DFT results

r²SCAN gives PtAuZn2 [Pmmm] a N(EF) of 0.26 per eV per atom. r²SCAN gives SrCaGa2Sn2 [P63/mmc] an imaginary part of the interband dielectric function at 3 eV of 21 and an imaginary part of the interband dielectric function at 5 eV of 7.0. r²SCAN predicts that Ta4NiIr [I422] has an incompressibility of 245 GPa. r²SCAN gives CoNi5Ir6 [Immm] an absolute local spin moment on Co including SOC of 2.09 Bohr magnetons and a total spin mag. moment incl. SO coupling of 2.00 μB per formula unit. r2SCAN+U shifted to the HSE06 gap gives KMg2FeAlSi3O12 [P1] a n∞ of 1.73, a high-frequency dielectric constant of 3.00, a refractive index at a wavelength of 589 nm of 1.79, an optical birefringence (λ → ∞) of 0.236, a 589 nm birefringence of 0.314 and an Abbe number of 14. r²SCAN predicts that NaSr3IrO6 [R-3c] has a Bader partial charge averaged over Na sites of 0.86 e, a Bader partial charge averaged over Sr sites of 1.59 e, a Bader partial charge averaged over Ir sites of 1.91 e and a Bader partial charge averaged over O sites of -1.26 e. r2SCAN+rVV10 gives CuAuTe4 [P2/c] a DOS at the Fermi level (SOC included) of 0.07 per eV per atom. r²SCAN gives Y2Au3Al6 [P-62m] a DOS at the Fermi level (SOC included) of 0.47 per eV per atom. r²SCAN gives BaRh2B2 [I4/mmm] an elastic constant C11 of 238 GPa, an elastic constant C12 of 96.4 GPa, an elastic constant C13 of 38.3 GPa, an elastic constant C33 of 127 GPa, an elastic constant C44 of 26.6 GPa and an elastic constant C66 of 126 GPa. r²SCAN gives Ni5Zn2B2 [Cmce] an atomic volume of 10.1 Å^3/atom. r²SCAN predicts that Y2CoIr3Ga4 [P-4m2] has an atomic volume of 17.5 Å^3/atom. r2SCAN shifted to the HSE06 gap gives La2AgPtO6 [C2/m] a refractive index n for 589 nm light polarised at 27° to the c axis of 2.22, an index of refraction at 11° to the b-axis for a wavelength of 589 nm of 2.69 and a n (λ = 589 nm, E at 55° to a) of 2.68. r2SCAN+U predicts that Ca4Ni3CoSi8O24 [P2] has an O 2p orbital occupancy per atom of 5.2 and a mean energy of the filled oxygen 2p states measured from the valence band edge of -3.72 eV. r2SCAN+rVV10 predicts that Ag2InBi2 [P2_1/m] has an Ag 4d orbital occupancy per atom of 9.8, a centroid of the occupied Ag 4d PDOS (EF = 0) of -5.19 eV, an In 5s orbital occupancy per atom of 1.5, a centroid of the occupied In 5s PDOS (EF = 0) of -5.26 eV, an In 5p orbital occupancy per atom of 2.0 and a centroid of the occupied In 5p PDOS (EF = 0) of -3.26 eV. r²SCAN predicts that LaCoZn2 [R3m] has a shortest Co–Zn bond length of 2.48 Å, a shortest Zn–Zn bond length of 2.58 Å and a shortest La–Co bond length of 2.89 Å. r²SCAN predicts that NiAs-type titanium arsenide [P6_3/mmc] has a reflectance at a wavelength of 450 nm of 43 %, a reflectance at a wavelength of 550 nm of 45 %, a reflectance at a wavelength of 633 nm of 46 % and a reflectance at a wavelength of 650 nm of 46 %.